Simulation summary

ordered Mg0.4Zn0.6Se in #160 by HSE06 hybrid DFT → calculated minimum direct band gap 2.645 eV
NbCo4Al in #216, +1.5% uniaxial strain along [001] by MACE-MPA-0 (machine-learned potential) → lowest zone-centre optic mode frequency (negative when imaginary) 14.10 cm⁻¹